Calculated properties

Compound  Space group  Functional  Result
Sc6PtCu5  Cmmm  DFT (r2SCAN)  mean Bader basin volume (Sc) 11.3 Å³; mean Bader basin volume (Pt) 28.6 Å³; mean Bader basin volume (Cu) 21.7 Å³
Y6AgZn3  P21/m  DFT (r2SCAN)  mean Bader basin volume (Y) 19.6 Å³; mean Bader basin volume (Ag) 37.5 Å³; mean Bader basin volume (Zn) 32.1 Å³
MgWIr2  P4/mmm  DFT (r2SCAN)  mean Bader basin volume (Mg) 5.0 Å³; mean Bader basin volume (W) 12.6 Å³; mean Bader basin volume (Ir) 21.1 Å³
Cs2RbMnH6  I4/mmm  DFT (r2SCAN)  mean Bader basin volume (Cs) 37.7 Å³; mean Bader basin volume (Rb) 27.6 Å³; mean Bader basin volume (Mn) 11.9 Å³; mean Bader basin volume (H) 12.8 Å³
SrCaPd2  P4/mmm  DFT (r2SCAN)  mean Bader basin volume (Sr) 18.1 Å³; mean Bader basin volume (Ca) 14.3 Å³; mean Bader basin volume (Pd) 30.7 Å³
RbSi  P-43n  DFT (r2SCAN)  mean Bader basin volume (Rb) 32.0 Å³; mean Bader basin volume (Si) 38.0 Å³
Hf3Ni  Cmcm  DFT (r2SCAN)  mean Bader basin volume (Hf) 19.0 Å³; mean Bader basin volume (Ni) 19.7 Å³
Ge2SeS  Pmc21  r2SCAN+rVV10  mean Bader basin volume (Ge) 19.1 Å³; mean Bader basin volume (Se) 26.6 Å³; mean Bader basin volume (S) 24.7 Å³
FeV5(PO4)6  P1  r2SCAN+U  mean Bader basin volume (Fe) 7.5 Å³; mean Bader basin volume (V) 8.3 Å³; mean Bader basin volume (P) 2.8 Å³; mean Bader basin volume (O) 14.9 Å³
CaCoIrP2  I-4m2  DFT (r2SCAN)  mean Bader basin volume (Ca) 12.1 Å³; mean Bader basin volume (Co) 11.8 Å³; mean Bader basin volume (Ir) 19.1 Å³; mean Bader basin volume (P) 16.4 Å³
vacancy-ordered double perovskite Cs2HfBr6  -  r2SCAN+rVV10  mean Bader basin volume (Cs) 37.2 Å³; mean Bader basin volume (Hf) 12.4 Å³; mean Bader basin volume (Br) 37.4 Å³
Sr2CuZn5  Cmcm  DFT (r2SCAN)  mean Bader basin volume (Sr) 19.5 Å³; mean Bader basin volume (Cu) 25.8 Å³; mean Bader basin volume (Zn) 20.8 Å³
Sr4MgSi2N6  Fddd  DFT (r2SCAN)  mean Bader basin volume (Sr) 17.7 Å³; mean Bader basin volume (Mg) 6.3 Å³; mean Bader basin volume (Si) 3.4 Å³; mean Bader basin volume (N) 19.4 Å³
SrMg14VO16  Pmmm  r2SCAN+U  mean Bader basin volume (Sr) 12.8 Å³; mean Bader basin volume (Mg) 4.7 Å³; mean Bader basin volume (V) 9.3 Å³; mean Bader basin volume (O) 14.5 Å³
Hg2SbBr  Pmma  r2SCAN+rVV10  mean Bader basin volume (Hg) 29.7 Å³; mean Bader basin volume (Sb) 33.4 Å³; mean Bader basin volume (Br) 35.6 Å³
RhAu6Zn12  R-3m  DFT (r2SCAN)  mean Bader basin volume (Rh) 15.3 Å³; mean Bader basin volume (Au) 21.4 Å³; mean Bader basin volume (Zn) 13.6 Å³
Sr2PtCuN  P4/mmm  DFT (r2SCAN)  mean Bader basin volume (Sr) 17.9 Å³; mean Bader basin volume (Pt) 34.8 Å³; mean Bader basin volume (Cu) 17.1 Å³; mean Bader basin volume (N) 14.7 Å³
TlAsO4  Cmcm  DFT (r2SCAN)  mean Bader basin volume (Tl) 15.5 Å³; mean Bader basin volume (As) 8.0 Å³; mean Bader basin volume (O) 15.2 Å³
La2Rh5Ga4  Fmmm  DFT (r2SCAN)  mean Bader basin volume (La) 21.9 Å³; mean Bader basin volume (Rh) 20.4 Å³; mean Bader basin volume (Ga) 14.7 Å³
Ba3Bi2O6  P-1  DFT (r2SCAN)  mean Bader basin volume (Ba) 25.4 Å³; mean Bader basin volume (Bi) 25.4 Å³; mean Bader basin volume (O) 17.4 Å³
InSnIBr4  C2/m  r2SCAN+rVV10  mean Bader basin volume (In) 19.1 Å³; mean Bader basin volume (Sn) 25.9 Å³; mean Bader basin volume (I) 49.9 Å³; mean Bader basin volume (Br) 41.1 Å³
Sc6CuAl5  Cmmm  DFT (r2SCAN)  mean Bader basin volume (Sc) 12.5 Å³; mean Bader basin volume (Cu) 22.1 Å³; mean Bader basin volume (Al) 26.1 Å³
La2Ir5Ga4  Fmmm  DFT (r2SCAN)  mean Bader basin volume (La) 21.1 Å³; mean Bader basin volume (Ir) 22.1 Å³; mean Bader basin volume (Ga) 13.4 Å³
Zr2PdIn  P4/mmm  DFT (r2SCAN)  mean Bader basin volume (Zr) 16.5 Å³; mean Bader basin volume (Pd) 22.1 Å³; mean Bader basin volume (In) 25.2 Å³
C6H7ClN2O2  P-1  r2SCAN+rVV10  mean Bader basin volume (C) 10.2 Å³; mean Bader basin volume (H) 4.3 Å³; mean Bader basin volume (O) 16.0 Å³; mean Bader basin volume (N) 9.8 Å³; mean Bader basin volume (Cl) 32.9 Å³
C12H34Cl2N2O2  P-1  r2SCAN+rVV10  mean Bader basin volume (C) 8.8 Å³; mean Bader basin volume (H) 5.6 Å³; mean Bader basin volume (O) 19.8 Å³; mean Bader basin volume (N) 7.3 Å³; mean Bader basin volume (Cl) 34.6 Å³
Ni4Zn3Si  P4/mmm  DFT (r2SCAN)  mean Bader basin volume (Ni) 11.8 Å³; mean Bader basin volume (Zn) 11.4 Å³; mean Bader basin volume (Si) 9.8 Å³
SrAg2Ge2  I4/mmm  DFT (r2SCAN)  mean Bader basin volume (Sr) 19.1 Å³; mean Bader basin volume (Ag) 21.4 Å³; mean Bader basin volume (Ge) 22.7 Å³
KLiMg2Br6  C2/c  r2SCAN+rVV10  mean Bader basin volume (K) 21.5 Å³; mean Bader basin volume (Li) 4.0 Å³; mean Bader basin volume (Mg) 6.6 Å³; mean Bader basin volume (Br) 45.5 Å³
Ba5Bi2P  C2/c  r2SCAN+rVV10  mean Bader basin volume (Ba) 35.8 Å³; mean Bader basin volume (Bi) 63.3 Å³; mean Bader basin volume (P) 43.9 Å³
C14H12Br2S3  P21212  r2SCAN+rVV10  mean Bader basin volume (C) 10.5 Å³; mean Bader basin volume (H) 6.8 Å³; mean Bader basin volume (S) 25.8 Å³; mean Bader basin volume (Br) 37.4 Å³
Sn3As  Pmm2  r2SCAN+rVV10  mean Bader basin volume (Sn) 26.1 Å³; mean Bader basin volume (As) 27.5 Å³